BEEF-vdW on rescaled rev-vdW-DF2 geometries predicts that Nb in place of one Ti atom in the top plane of the Ti(0001) surface (remark: the same calculation in rev-vdW-DF2 missed its lab check on pure metals; magnetic, but relaxed without spin; reference state: magnetic, but relaxed without spin) has a segregation energy (from the like site 4.5 Å deep, negative if this site is favored) of 0.03 eV.